Simulation summary

Ag4Cu3 (I4/mmm), (101) surface, 8.4 Å film by PET-MAD-S 1.6 (machine-learned potential) → surface energy per unit area 1.31 J/m^2
(111)-oriented Cu3Au-type Ni₃Pt surface, 8.3 Å thick by HSEsol (remark: doubtful: it includes the strain energy of another functional's geometry) → surface energy per unit area 1.27 J/m^2
(010)-oriented Cd₃SSeTe surface (Cc), 7.5 Å thick by hybrid DFT (HSE06) → surface energy per unit area 0.26 J/m^2
InGaAs2 (I-42d), (110) surface, 8.3 Å film by PET-OMAD-S (machine-learned potential) → surface energy per unit area 0.57 J/m^2